Calculated properties

r²SCAN predicts that an extra Mo atom in amorphous TaC (relaxed from the largest voids, mean over sites) (remark: a learned potential made the glass) has a Mo Bader charge at the local minimum of 0.84 e, a QTAIM atomic volume of Mo at the equilibrium position of 14.1 Å3, a magnetic moment of Mo at rest of 0.0 μB and a d_NN of Mo at its relaxed site of 2.08 Å.
r²SCAN gives Mo migration by the vacancy mechanism in Ta2N (P-31m) (on Ta's site, paired with a vacancy of Ta) a Q_B(Mo, TS) from Bader charge analysis of 0.33 e, a m_Mo at the TS of 0.0 μB, a relaxation volume ΔV_rel at the transition state of -2.1 Å3, a d_min(Mo-N) at the TS of 2.11 Å and a d_min(Mo-Ta) at the TS of 2.66 Å.
r2SCAN on r2SCAN+rVV10 geometries predicts that a surface Mo atom (bonded to O and 10 Mo, and to N of the adsorbate; 1.0 Å below the adsorbate-free surface's top heavy atom) beside intact adsorbed aniline on Mo(110), with half a layer of O in threefold hollows (2×1) (coverage 0.89 per nm²) has a ground-state Bader charge of Mo of 0.51 e and a Bader atomic charge q(Mo) in the core-hole final state, hole charge counted of 0.08 e.
r²SCAN gives an extra Mo atom in amorphous Ta36Si14N50 (relaxed from the largest voids, mean over sites) (remark: a learned potential made the glass) a net atomic charge of Mo from Bader analysis, saddle point of the easiest hop of 0.90 e, a Bader volume of Mo at the saddle point of the lowest-barrier hop of 15.3 Å3, a μ(Mo) at the saddle point, lowest-barrier hop of 0.5 μB and a minimum Mo–neighbour separation at the saddle point of the most facile hop of 1.99 Å.
r²SCAN predicts that interstitial Mo in amorphous Zn2SiO4 (q = +4, average of the lowest-energy sites of the cells) (remark: a learned potential made the glass) has a q_Bader(Mo) of 2.35 e and a total spin moment of the cell of 2 μB.
r²SCAN gives interstitial Mo in amorphous MoN (seeded in the largest open-volume sites and relaxed, site-averaged) (remark: a learned potential made the glass) a net atomic charge of Mo from Bader analysis, saddle point of the easiest hop of 1.32 e, a Bader volume of Mo at the saddle point of the lowest-barrier hop of 12.5 Å3, a μ(Mo) at the saddle point, lowest-barrier hop of 0.0 μB and a minimum Mo–neighbour separation at the saddle point of the most facile hop of 2.00 Å.
r2SCAN+rVV10 gives single Mo atom on freestanding pristine monolayer 1T-ZrS2 (at the site where it adsorbs) a q_Bader(Mo) of 0.75 e, a Hirshfeld moment on Mo of 0.00 μB, a total spin moment of the cell of 0 μB, a d_min(Mo–S) of 2.31 Å and a d_min(Mo–Zr) of 2.95 Å.
r2SCAN on r2SCAN+rVV10 geometries gives a Mo atom (bonded to 2 O and 2 Cl, and to Ge of the surface) of intact adsorbed MoO2Cl2 on p(2×2) asymmetric-dimer reconstruction of clean Ge(100) (coverage = 0.78/nm2) (remark: less sure, as electrons probably drifted into a level that the hole pulls down) a Bader atomic charge q(Mo) in the core-hole final state, hole charge counted of 1.76 e and an increase in the adsorbate's Bader electron population with the core hole (an overestimate of the charge transfer) of 0.81.
r2SCAN on r2SCAN+rVV10 geometries gives a Mo atom (bonded to 5 Cl, and to 2 Si of the surface) of intact adsorbed MoCl5 on pristine NiSi(010) in the Pnma setting with b as the smallest lattice parameter (coverage = 0.89/nm2) (remark: the thin slab distorts; the surface is metastable, as it has a lower form; partly dissociated, with a bond stretched by over 18%; at best metastable, as a reacted form is lower) a ground-state Bader charge of Mo of 1.35 e, a Bader atomic charge q(Mo) in the core-hole final state, hole charge counted of 0.92 e, a ground-state spin moment localized on Mo of 1.66 μB, a local spin moment of Mo in the presence of the core hole of 0.70 μB and an increase in the adsorbate's Bader electron population with the core hole (an overestimate of the charge transfer) of 1.24.
r2SCAN on r2SCAN+rVV10 geometries predicts that a Mo atom (bonded to 6 F, and to O of the surface) of intact adsorbed MoF6 on bare amorphous InGaZnO4 (coverage 0.86 per nm²) (remark: one small patch, and a learned potential made the glass; partly dissociated, with a bond stretched by over 18%; a bond of the surface opens) has a ground-state Bader charge of Mo of 3.07 e.
r2SCAN+rVV10 gives one Mo atom on free-standing monolayer 1H-WS2 with two S vacancies, one in each face and as close as they can be (where it lands) a q_Bader(Mo) of 0.52 e, a Hirshfeld moment on Mo of 1.75 μB, a total spin moment of the cell of 2 μB and a d_min(Mo–W) of 2.60 Å.
r²SCAN gives interstitial Mo in amorphous Zr2Al2O7 (q = +5, average of the lowest-energy sites of the cells) (remark: a learned potential made the glass) a q_Bader(Mo) of 2.58 e and a total spin moment of the cell of 1 μB.
r²SCAN predicts that Mo migration by the vacancy mechanism in Ir (Fm-3m) (on Ir's site, paired with a vacancy of Ir) has a Bader charge on Mo in the most stable configuration of 1.22 e, a Mo magnetic moment in the lowest-energy configuration of 0.0 μB, a defect-induced volume change upon relaxation, lowest-energy state of -4.2 Å3 and a closest Mo-Ir contact in the lowest-energy structure of 2.70 Å.
r²SCAN predicts that interstitial Mo in amorphous Ta2O5 (q = +5, average of the lowest-energy sites of the cells) (remark: a learned potential made the glass) has a q_Bader(Mo) of 2.61 e and a total spin moment of the cell of 1 μB.
r²SCAN predicts that interstitial Mo in amorphous HfAl2O5 (q = +1, average of the lowest-energy sites of the cells) (remark: a learned potential made the glass; charge or spin leaves the guest in some cells) has a q_Bader(Mo) of 1.21 e and a total spin moment of the cell of 3 μB.
r²SCAN predicts that interstitial Mo in amorphous W39Si23N38 (seeded in the largest open-volume sites and relaxed, site-averaged) (remark: a learned potential made the glass) has a Mo Bader charge at the local minimum of 0.96 e, a QTAIM atomic volume of Mo at the equilibrium position of 14.2 Å3, a magnetic moment of Mo at rest of 0.0 μB and a d_NN of Mo at its relaxed site of 2.08 Å.
rev-vdW-DF2 gives one Mo atom on free-standing monolayer 1H-TaS2 with one S vacancy in the upper face (where it lands from below) a q_Bader(Mo) of 0.71 e, a Hirshfeld moment on Mo of 0.00 μB, a total spin moment of the cell of 0 μB, a d_min(Mo–S) of 2.32 Å and a d_min(Mo–Ta) of 2.71 Å.
r²SCAN gives Mo substituted at the Zr position in non-crystalline Ni50Zr50 (unweighted average over sites) (remark: a learned potential made the glass) a q_Bader(Mo) of -0.23 e, a Bader volume of Mo of 19.2 Å3, a Mo magnetic moment of 0.0 μB and a d_NN of Mo of 2.47 Å.
r²SCAN gives molybdenum on a lattice site (MoRh) in rhodium (Fm-3m) a Mo Bader charge of 1.09 e, a local magnetic moment on Mo of 0.0 μB, a relaxation volume of 1.5 Å3 and a d_min(Mo-Rh) of 2.67 Å.
r²SCAN predicts that Mo on Ti's site in amorphous Ti35Al15N50 (mean over sites) (remark: a learned potential made the glass) has a q_Bader(Mo) of 1.28 e, a Bader volume of Mo of 13.9 Å3, a Mo magnetic moment of 0.2 μB and a d_NN of Mo of 2.04 Å.
r²SCAN gives vacancy-mediated migration of molybdenum in diniobium nitride (P-31m) (occupying the Nb lattice site, associated with a missing Nb atom) a Bader charge on Mo in the most stable configuration of 0.39 e, a Mo magnetic moment in the lowest-energy configuration of 0.0 μB, a defect-induced volume change upon relaxation, lowest-energy state of -6.1 Å3 and a closest Mo-N contact in the lowest-energy structure of 2.10 Å.
r2SCAN on r2SCAN+rVV10 geometries gives a Mo atom (in F5Mo; bonded to 5 F, and to Al of the surface) of the adsorbed product of the step MoF6 → MoF5* + F* on pristine Al(111) (coverage = 0.91/nm2) (remark: the product may have lower forms) a ground-state Bader charge of Mo of 1.57 e, a Bader atomic charge q(Mo) in the core-hole final state, hole charge counted of 1.21 e, a ground-state spin moment localized on Mo of 2.21 μB, a local spin moment of Mo in the presence of the core hole of 1.39 μB and an increase in the adsorbate's Bader electron population with the core hole (an overestimate of the charge transfer) of 1.24.
r2SCAN+rVV10 predicts that Mo adatom on pristine freestanding monolayer h-BN (at the site where it adsorbs) has a q_Bader(Mo) of 0.06 e, a Hirshfeld moment on Mo of 5.71 μB, a total spin moment of the cell of 6 μB, a d_min(Mo–N) of 3.03 Å and a d_min(Mo–B) of 3.34 Å.
r2SCAN on r2SCAN+rVV10 geometries predicts that a Mo atom (in C5MoO5; bonded to 5 C, and to 2 Cu of the surface) of the adsorbed product of the step Mo(CO)6 → Mo(CO)5* + CO* on pristine Cu(111) (coverage = 1.14/nm2) (remark: the product may have lower forms) has a ground-state Bader charge of Mo of 1.27 e, a Bader atomic charge q(Mo) in the core-hole final state, hole charge counted of 0.92 e and an increase in the adsorbate's Bader electron population with the core hole (an overestimate of the charge transfer) of 0.87.
r2SCAN+rVV10 gives Mo adatom on porous free-standing graphene lacking one six-atom ring, with 6 in-plane O atoms taking the place of the rim atoms (at the site where it adsorbs) a q_Bader(Mo) of 0.11 e, a Hirshfeld moment on Mo of 5.70 μB, a total spin moment of the cell of 6 μB and a d_min(Mo–O) of 3.34 Å.
r²SCAN predicts that Mo(i) migration in tantalum carbide (Fm-3m) has a Bader charge on Mo in the most stable configuration of 0.64 e, a Mo magnetic moment in the lowest-energy configuration of 0.0 μB, a defect-induced volume change upon relaxation, lowest-energy state of 26.6 Å3, a closest Mo-C contact in the lowest-energy structure of 1.99 Å and a closest Mo-Ta contact in the lowest-energy structure of 2.23 Å.
r2SCAN on r2SCAN+rVV10 geometries predicts that a Mo atom (in C5MoO5; bonded to 5 C, and to Si of the surface) of reacted Mo(CO)6 (split into C5MoO5 (on Si) and CO (on Si)) on p(2×2) asymmetric-dimer reconstruction of clean Si(100) (coverage = 0.85/nm2) (remark: other products may be lower) has a ground-state Bader charge of Mo of 1.28 e, a Bader atomic charge q(Mo) in the core-hole final state, hole charge counted of 0.93 e and an increase in the adsorbate's Bader electron population with the core hole (an overestimate of the charge transfer) of 0.40.
r2SCAN on r2SCAN+rVV10 geometries predicts that a Mo atom (in ClMoO2; bonded to 2 O and Cl, and to O of the surface) of the adsorbed product of the step MoO2Cl2 → MoO2Cl* + Cl* on Ru(0001)-p(2×2)-O (θ = 1/4, hcp sites) (coverage = 0.99/nm2) (remark: the product may have lower forms) has a ground-state Bader charge of Mo of 2.29 e, a Bader atomic charge q(Mo) in the core-hole final state, hole charge counted of 1.86 e and an increase in the adsorbate's Bader electron population with the core hole (an overestimate of the charge transfer) of 1.16.
r²SCAN gives Mo substituted at the Ni position in non-crystalline Ni60Nb40 (unweighted average over sites) (remark: a learned potential made the glass) a q_Bader(Mo) of -0.14 e, a Bader volume of Mo of 16.4 Å3, a Mo magnetic moment of 0.0 μB and a d_NN of Mo of 2.48 Å.
r²SCAN predicts that a substitutional oxygen impurity at the sulfur site adjacent to a substitutional oxygen impurity at the sulfur site (OS–OS) in molybdenite (molybdenum disulfide) (P6_3/mmc) (2H phase, at the experimental lattice parameters, q = 0) has a Mo Bader charge averaged over 3 atoms located 1.7 Å from the center of the defect of 1.51 e, a S Bader charge averaged over 11 atoms located 3.5 Å from the center of the defect of -0.63 e, an atoms-in-molecules (AIM) charge of one molybdenum atom 3.6 Å from the defect's center of 1.25 e and a S Bader charge averaged over 4 atoms located 5.7 Å from the center of the defect of -0.63 e.
r²SCAN gives Mo migration by the vacancy mechanism in WSi2 (I4/mmm) (on W's site, paired with a vacancy of W) (remark: a structure wasn't relaxed in its final electronic state) a Q_B(Mo, TS) from Bader charge analysis of 0.18 e, a m_Mo at the TS of 0.0 μB, a relaxation volume ΔV_rel at the transition state of 8.4 Å3, a d_min(Mo-Si) at the TS of 2.47 Å and a d_min(Mo-W) at the TS of 3.17 Å.
r2SCAN on r2SCAN+rVV10 geometries predicts that a Mo atom (bonded to 2 O and 2 Cl, and to O of the surface) of intact adsorbed MoO2Cl2 on bare MgO(100) (coverage 0.71 per nm²) (remark: a bond of the surface opens; less sure, as electrons probably drifted into a level that the hole pulls down) has a Bader atomic charge q(Mo) in the core-hole final state, hole charge counted of 2.17 e and an increase in the adsorbate's Bader electron population with the core hole (an overestimate of the charge transfer) of 0.58.